DFT results

r²SCAN gives Mg16Pt48B8O (Imm2) (no spin) a V/N of 15 Å3/atom.